Computed values

DFT-PBEsol predicts that ordered Hg0.25Mg0.75Se in P-43m, no. 215 has a total (electronic + ionic) dielectric constant of 9.9.
DFT-r2SCAN gives PbSn5Se6 in C2/m an average distance from the Se site to its 6 nearest neighbors of 3.021 angstrom.
DFT-PBEsol predicts that BaAu2In2 in I4/mmm, no. 139 has a ΔEf of -0.56 eV atom⁻¹.
DFT-HSE06 gives AgHg2AlS4 in I-42m, no. 121 a lowest optical-branch frequency at the BZ center (negative for an imaginary mode) of 30.13 1/cm.
WC predicts that Cu3InC in Pm-3m, no. 221 has a ΔEf of 0.41 eV atom⁻¹.
HISS gives 1T-VSe2 a calculated Eg of 0.00 eV.
DFT-r2SCAN predicts that AgCu2Ga in P-6m2, no. 187 (in the AgCu2Al lattice) has a DOS within ~0.2 eV of EF of 0.205 states/eV per atom and an avg. Fermi velocity vF of 10.51 10⁵ m/s.
DFT-HSE06 predicts that Zn2Ge2P2SbAs in P1, no. 1 ((001) biaxial strain, ε = +1.6%) has a unit-cell edge length a of 5.782 angstrom, a unit-cell parameter b of 5.805 angstrom, a c of 6.816 angstrom, a mass density of 4.808 g/cm³, a mean NN distance of 2.410 angstrom and a d_min(Zn–first shell) of 2.387 angstrom.
DFT-HSE06 predicts that half-Heusler HfPdSn ((111) biaxial strain, ε = +1.2%) has a calculated Eg of 0.46 eV.
DFT-r2SCAN predicts that SrCaHgP2 in Cmc21 has a lowest optical-branch frequency at the BZ center (negative for an imaginary mode) of 50.15 1/cm, an orientation-averaged phonon thermal conductivity at 300 K of 1.568 W/m·K and a mean phonon thermal conductivity κph at 300 K, excluding phonon-isotope scattering of 1.574 W/m·K.
DFT-HSE06 predicts that tau-MnAl in P4/mmm, no. 123 ((110) biaxial strain, ε = -0.8%) has a DOS within ~0.2 eV of EF of 0.328 states/eV per atom, a degree of spin polarisation around EF of -43.43 % and a maximum local spin moment of 3.907 μ_B. When unstrained MnAl (τ, P4/mmm) is measured, the ordered moment is 1.94 μB (for Mn).
WC gives NbIr3 in P63/mmc, no. 194 (in the WIr3 lattice) (remark: doubtful) a DOS within ~0.2 eV of EF of 0.346 states/eV per atom.
MACE-MPA-0 (machine-learned potential) predicts that SrGa2O4 in C2, no. 5 has a K0 of 60 GPa.
optB88-vdW gives HfZrTiTeS5 in P1, no. 1 (remark: doubtful: it includes the strain energy of another functional's geometry) a ΔEf of -1.53 eV atom⁻¹.
DFT-r2SCAN gives NbWVO9 in P3m1, no. 156 (remark: doubtful) an average distance from the V site to its 6 nearest neighbors of 1.874 angstrom.
DFT-r2SCAN gives SnTiGe2Te2 in P4mm a lowest optical-branch frequency at the BZ center (negative for an imaginary mode) of 24.56 1/cm.
DFT-HSE06 predicts that CdSnSiO5 in C2/c, no. 15 has a cell volume per atom of 12.3 Å3/atom.
DFT-PBEsol predicts that NaRhCl6 in R-3, no. 148 has an elastic stiffness c33 of 39.13 GPa, an elastic stiffness c44 of 7.39 GPa, a ν (Hill average) of 0.359, a vL (polycrystal) of 3.159 km s⁻¹, a S-wave velocity of the polycrystalline material of 1.482 km s⁻¹ and a ΘD (elastic) of 176.0 K.
r2SCAN+D4 predicts that NaCuC2 in P4/mmm, no. 123 (-1% uniaxial strain parallel to [100]) (remark: doubtful) has an average ε∞ of 4.646 and a direction-averaged n(0) of 2.155.
B3LYP gives RbCl2F in P4/mmm, no. 123 (+1% uniaxial strain parallel to [100]) (remark: without LO-TO splitting) an ω_max(Γ) of 464 1/cm.
DFT-HSE06 predicts that Ag5Al in P4/mmm, no. 123 (+1.5% uniaxial strain parallel to [100]) has a calculated Eg of 0.00 eV.
DFT-r2SCAN gives ScAsO4 in Cmmm, no. 65 a me* of 0.37 m₀.
DFT-PBEsol predicts that BaSr3Mg2As2P2 in Cm, no. 8 has a me* of 0.39 m₀.
DFT (LDA) predicts that HfScZn2 in Fm-3m, no. 225 (in the HfTiZn2 lattice) has a DOS within ~0.2 eV of EF of 0.920 states/eV per atom and an avg. Fermi velocity vF of 2.545 10⁵ m/s.